{"formula": "La2Mo2O7", "sg": "I41/a", "case": "bands: r2scan, kelvin: 600", "xc": "r2SCAN+DMFT on the frontier bands at 600 K, paramagnetic", "long-lived μ_loc (DMFT, frontier bands) [Bohr magnetons]": 2}
{"formula": "monoclinic FeMnCu2Y4O10", "sg": "Pm", "xc": "r2SCAN+U", "formation enthalpy [eV/atom]": -2.82}
{"formula": "tetragonal lanthanum tantalum niobium nitride LaTa2NbN6", "sg": "I-4m2", "xc": "r²SCAN", "net magnetic moment μ [Bohr magnetons per atom]": 0.00}
{"formula": "tetragonal cobalt indium nitride Co6InN3", "sg": "P4/nmm", "xc": "r²SCAN", "formation enthalpy [eV/atom]": 0.06}
{"formula": "monoclinic AlGeBi", "sg": "Pm", "xc": "r2SCAN+rVV10", "formation enthalpy [eV/atom]": 0.06}
{"formula": "cubic HfCoRhSn intermetallic", "sg": "F-43m", "xc": "r²SCAN", "bulk modulus B [GPa]": 177}
{"formula": "Li4Mn3Ga2Te9", "sg": "C2", "xc": "r²SCAN", "formation enthalpy [eV/atom]": -0.66}
{"formula": "orthorhombic MnFeO3H", "sg": "Pbcn", "xc": "r2SCAN+U+rVV10", "formation enthalpy [eV/atom]": -1.64}
{"formula": "orthorhombic TiSbO2", "sg": "Cmc2_1", "xc": "r2SCAN+U+rVV10", "D_calc [g/cm3]": 5.54, "energy above the convex hull of competing phases [meV atom⁻¹]": 47, "density of states at the Fermi energy [per eV per atom]": 0.11}
{"formula": "B4O3N2", "sg": "Fdd2", "xc": "HSE06", "calculated energy band gap [eV]": 6.01}
{"formula": "WCoB", "sg": "Pnma", "xc": "r²SCAN", "bulk modulus B [GPa]": 357}
{"formula": "monoclinic iron chromium telluride FeCrTe5", "sg": "P2_1/c", "xc": "r2SCAN+rVV10", "D_calc [g/cm3]": 7.16, "energy above the convex hull of competing phases [meV atom⁻¹]": 35, "cohesion energy [eV/atom]": 3.20}
{"formula": "trigonal ScTi3Co3Pd9 intermetallic", "sg": "P-3m1", "case": "(10-10) facet", "xc": "r²SCAN", "γ_surf [J/m2]": 1.87}
{"formula": "cubic Li4NiCu22 intermetallic", "sg": "F-43m", "case": "along: 1 0 0", "xc": "r²SCAN", "σ_ideal for tension along a cube edge [GPa]": 19.2, "tensile strain at maximum stress [%]": 24}
{"formula": "orthorhombic calcium scandium oxide CaSc2O4(101) surface", "sg": "Pnma", "xc": "r²SCAN", "γ_surf [J/m2]": 1.50}
{"formula": "monoclinic VIn2AsSe6", "sg": "P2_1/m", "xc": "r2SCAN+rVV10", "remark": "the magnetic order is undecided", "net magnetic moment μ [Bohr magnetons per atom]": 0.18}